DFT results

monoclinic Cs₄TeSe₅ (space group Cm, No. 8); mBJ; hole mass (harmonic mean over directions): 3.635 m_e
monoclinic YAlNb₂O₈ (space group C2, No. 5); GGA-PBEsol (remark: doubtful); hole mass (harmonic mean over directions): 2.380 m_e
triclinic LaSeO₃F (space group P1̄, No. 2); TM; hole mass (harmonic mean over directions): 2.263 m_e
tetragonal InAl₂P₂Sb (space group I4̄m2, No. 119); GGA-PBEsol; hole mass (harmonic mean over directions): 0.207 m_e; shear modulus (Hill average): 34.75 GPa; Young's modulus (Hill average): 88.92 GPa; elastic constant C11: 121.7 GPa; elastic constant C12: 28.95 GPa
CaMnCl6 (space group C2), sheet, 1 layer; rVV10; hole mass (harmonic mean over directions): 7.814 m_e; largest spin moment on one atom: 2.803 μB
orthorhombic Mg₂BiSbN₄ (space group Pmn2₁, No. 31); r²SCAN (remark: doubtful); hole mass (harmonic mean over directions): 0.917 m_e
tetragonal MnAlSi (space group I4mm, No. 107); optPBE-vdW (remark: doubtful); hole mass (harmonic mean over directions): 1.128 m_e
monoclinic Na₄AlGaF₁₀ (space group C2/m, No. 12); AK13 (remark: doubtful); hole mass (harmonic mean over directions): 5.819 m_e
orthorhombic CsRb₃Cd₂Sn₂Te₈ (space group P222, No. 16); r²SCAN; hole mass (harmonic mean over directions): 0.667 m_e; energy of mixing from Rb2CdSnTe4 and Cs2CdSnTe4 in the I-42m structure: 2.010 meV/atom
monoclinic Cs₂HOCl (space group P2₁/m, No. 11); r2SCAN+rVV10 (remark: doubtful); hole mass (harmonic mean over directions): 3.683 m_e
orthorhombic Pb₂SSe (space group Fmmm, No. 69); BEEF-vdW (remark: doubtful); hole mass (harmonic mean over directions): 0.141 m_e
tetragonal Cs₂GeBrCl₄I (space group I4mm, No. 107); GGA-PBEsol; hole mass (harmonic mean over directions): 0.996 m_e; shear modulus (Hill average): 6.33 GPa; Young's modulus (Hill average): 16.06 GPa; elastic constant C11: 23.20 GPa; elastic constant C12: 6.81 GPa; elastic constant C13: 8.86 GPa
orthorhombic LiAgCuTaTe₄ (space group P222, No. 16); MS1; hole mass (harmonic mean over directions): 0.494 m_e
InAlSeS (space group Pnma); r2SCAN+rVV10; hole mass (harmonic mean over directions): 0.413 m_e; energy of mixing from InAlS2 and InAlSe2 in the Pnma structure: -17.26 meV/atom
tetragonal CdZn₄S₄Se (space group I4̄m2, No. 119); GGA-PBEsol; hole mass (harmonic mean over directions): 0.322 m_e; shear modulus (Hill average): 28.83 GPa; Young's modulus (Hill average): 76.32 GPa; elastic constant C11: 118.6 GPa; elastic constant C12: 36.12 GPa
orthorhombic Rb₂TeSe₂ (space group Cmc2₁, No. 36); DFT-LDA; hole mass (harmonic mean over directions): 1.117 m_e
monoclinic Sr₆As₃P (space group Cm, No. 8); GGA-PBEsol; hole mass (harmonic mean over directions): 0.283 m_e; energy of mixing from Sr3P2 and Sr3As2 in the P-3m1 structure: 2.027 meV/atom
orthorhombic NaCaClBr₂ (space group Cmcm, No. 63); SCAN+rVV10; hole mass (harmonic mean over directions): 1.414 m_e
tetragonal Lu₂Sc₂Cu₄O₄Se₃S (space group I4mm, No. 107); GGA-PBEsol; hole mass (harmonic mean over directions): 0.526 m_e
NaAuI3 (space group C2/m); rVV10 (remark: doubtful); hole mass (harmonic mean over directions): 0.405 m_e
orthorhombic Sr₂CdSb₂ (space group Cmc2₁, No. 36); GGA-PBEsol; hole mass (harmonic mean over directions): 0.220 m_e
monoclinic Mo₄S₂Te₅Se (space group Pm, No. 6); r2SCAN+rVV10+SOC; hole mass (harmonic mean over directions): 1.603 m_e; energy of mixing from Mo2STe3 and Mo2SSe3 in the Pmn21 structure: 0.520 meV/atom
monoclinic Sc₄Te₃Se₃ (space group C2, No. 5); AM05; hole mass (harmonic mean over directions): 0.249 m_e
monoclinic Mg₂Zn₈Se₂Te₅S₃ (space group Pm, No. 6); DFT-LDA; hole mass (harmonic mean over directions): 0.266 m_e
rhombohedral HgB₂SnO₆ (space group R3̄, No. 148); r²SCAN; hole mass (harmonic mean over directions): 1.665 m_e; shear modulus (Hill average): 42.21 GPa; Young's modulus (Hill average): 115.4 GPa; elastic constant C11: 284.2 GPa; elastic constant C12: 131.9 GPa; elastic constant C13: 104.2 GPa
monoclinic Mg₃ZnTe₄ (space group Cm, No. 8); r²SCAN; hole mass (harmonic mean over directions): 0.423 m_e
monoclinic CaNbVO₆ (space group Cm, No. 8); GGA-PBEsol (remark: doubtful); hole mass (harmonic mean over directions): 3.735 m_e
monoclinic Mg₂Hf₃TiO₁₀ (space group Cm, No. 8); GGA-PBEsol (remark: doubtful); hole mass (harmonic mean over directions): 1.048 m_e
monoclinic MgGaAlSe₂S₂ (space group C2, No. 5); HLE17; hole mass (harmonic mean over directions): 1.499 m_e
triclinic AlGa₃PAs₂Sb (space group P1, No. 1); mTASK; hole mass (harmonic mean over directions): 0.195 m_e
orthorhombic BeZn₄Se₃Te₂ (space group Imm2, No. 44); r²SCAN; hole mass (harmonic mean over directions): 0.306 m_e
monoclinic Hf₃TiS₅Se₃ (space group Cm, No. 8), ultrathin sheet, 1L; r2SCAN+D3(BJ); hole mass (harmonic mean over directions): 0.318 m_e